Computed values

Y2NiZn (space group Amm2) by DFT-PBEsol → frequency of the lowest Γ-point optical mode (negative values denote imaginary frequencies) 100.4 1/cm
L10 VPt, +1% uniaxial deformation along [001] by optB88-vdW → frequency of the lowest Γ-point optical mode (negative values denote imaginary frequencies) 157.6 1/cm
MgSnO3 (space group R-3c) by DFT-r2SCAN → frequency of the lowest Γ-point optical mode (negative values denote imaginary frequencies) -217.7 1/cm, direction-averaged optical dielectric constant 3.716, static refractive index n(0) averaged over directions 1.928, extraordinary minus ordinary refractive index 0.035
ZrTiSe4 (space group P2/m), +3% biaxial strain in the (100) plane by HSE06+D3(BJ) → frequency of the lowest Γ-point optical mode (negative values denote imaginary frequencies) 62.56 1/cm
H6O2ICl (space group R3m), ε_biax = -1% in the (0001) plane by rVV10 → frequency of the lowest Γ-point optical mode (negative values denote imaginary frequencies) 70.47 1/cm
Cd2Zn2S3Se (space group Cmm2), +3.6% uniaxial strain along [010], other dimensions held by DFT-r2SCAN → frequency of the lowest Γ-point optical mode (negative values denote imaginary frequencies) 56.40 1/cm, direction-averaged optical dielectric constant 5.792, static refractive index n(0) averaged over directions 2.407
CoAlGe (space group P4/nmm), ε_biax = -1% in the (110) plane by DFT-PBEsol → frequency of the lowest Γ-point optical mode (negative values denote imaginary frequencies) 141.3 1/cm
Mg3Y2Sc (space group P4/mmm) by DFT-HSE06 → frequency of the lowest Γ-point optical mode (negative values denote imaginary frequencies) 92.43 1/cm
Cd6ZrO8 (space group Fm-3m) by MACE-MPA-0 (machine-learned potential) → frequency of the lowest Γ-point optical mode (negative values denote imaginary frequencies) 53.75 1/cm
Pd4AuSn (space group C2/m), +0.75% uniaxial strain along [001] by DFT-PBEsol → frequency of the lowest Γ-point optical mode (negative values denote imaginary frequencies) 98.35 1/cm
Ta3Pb (space group P4/mmm) by DFT-HSE06 → frequency of the lowest Γ-point optical mode (negative values denote imaginary frequencies) 111.5 1/cm
Ni3SnN (space group Pm-3m), +3% biaxial strain in (111), no Poisson relaxation by optB88-vdW → frequency of the lowest Γ-point optical mode (negative values denote imaginary frequencies) -43.22 1/cm
TiAuAl (space group F-43m) by EAM (force field) → frequency of the lowest Γ-point optical mode (negative values denote imaginary frequencies) 167.1 1/cm
Ba4SeTe3 (space group Pmmm) by DFT (LDA) → frequency of the lowest Γ-point optical mode (negative values denote imaginary frequencies) 42.59 1/cm
Cd3ZnSe3Te (space group Cm), at 1.5 GPa by DFT-HSE06 → frequency of the lowest Γ-point optical mode (negative values denote imaginary frequencies) 29.85 1/cm
Hg3Se2Te (space group C222) by DFT-PBEsol → frequency of the lowest Γ-point optical mode (negative values denote imaginary frequencies) 17.06 1/cm, Tr(κL)/3 at 300 K 0.741 W/mK, direction-averaged lattice contribution to the thermal conductivity at 300 K with every element isotopically pure 0.742 W/mK
NiSi (space group Pmmn), +3.38% shear strain between [001] and [010] by rev-vdW-DF2 → frequency of the lowest Γ-point optical mode (negative values denote imaginary frequencies) 178.4 1/cm
LaNiAs (space group P63/mmc) by DFT-PBEsol → frequency of the lowest Γ-point optical mode (negative values denote imaginary frequencies) 65.28 1/cm
Ba2AlTaO6 (space group Fm-3m) by r2SCAN+D3(BJ) → frequency of the lowest Γ-point optical mode (negative values denote imaginary frequencies) 142.7 1/cm, direction-averaged optical dielectric constant 4.318, static refractive index n(0) averaged over directions 2.078, extraordinary minus ordinary refractive index 0.000
Ti2NbWN2 (space group P4mm) by DFT-PBEsol → frequency of the lowest Γ-point optical mode (negative values denote imaginary frequencies) 83.92 1/cm
ZrZnAl2 (space group P4/mmm), under 1.5 GPa by DFT-PBEsol → frequency of the lowest Γ-point optical mode (negative values denote imaginary frequencies) 140.9 1/cm
In5AlAs2Sb4 (space group P3m1), +2% biaxial strain in (0001), no Poisson relaxation by DFT-r2SCAN → frequency of the lowest Γ-point optical mode (negative values denote imaginary frequencies) 25.33 1/cm
TaMoCN (space group Imm2) by MACE-MPA-0 (machine-learned potential) → frequency of the lowest Γ-point optical mode (negative values denote imaginary frequencies) 120.8 1/cm
VGa (space group Cmcm) by DFT-PBEsol → frequency of the lowest Γ-point optical mode (negative values denote imaginary frequencies) 39.58 1/cm
HfAu (space group P4/nmm) by MACE-MPA-0 (machine-learned potential) → frequency of the lowest Γ-point optical mode (negative values denote imaginary frequencies) 94.03 1/cm
AlSc2In (space group Cmcm) by DFT-HSE06 → frequency of the lowest Γ-point optical mode (negative values denote imaginary frequencies) 33.78 1/cm
HfReSn2S8 (space group C2/m) by PET-MAD-S 1.6 (machine-learned potential) → frequency of the lowest Γ-point optical mode (negative values denote imaginary frequencies) 50.62 1/cm
Ti2Co2Cu (space group Immm) by EAM (force field) → frequency of the lowest Γ-point optical mode (negative values denote imaginary frequencies) -65.22 1/cm
Rb4HClBr2 (space group P2/m) by DFT-HSE06 → frequency of the lowest Γ-point optical mode (negative values denote imaginary frequencies) 35.42 1/cm
spinel MgTi2O4, -1% uniaxial deformation along [001] by DFT-r2SCAN → frequency of the lowest Γ-point optical mode (negative values denote imaginary frequencies) 181.0 1/cm
Al6As5Sb (space group P-4m2) by PET-OMat-S (machine-learned potential) → frequency of the lowest Γ-point optical mode (negative values denote imaginary frequencies) 54.46 1/cm, Tr(κL)/3 at 300 K 36.27 W/mK, lattice thermal conductivity κ⊥ (normal to c) at 300 K 41.91 W/mK, κph ∥ c at 300 K 25.00 W/mK, direction-averaged lattice contribution to the thermal conductivity at 300 K with every element isotopically pure 36.53 W/mK
SrPb5Te6 (space group C2/m) by DFT-HSE06 → frequency of the lowest Γ-point optical mode (negative values denote imaginary frequencies) 25.73 1/cm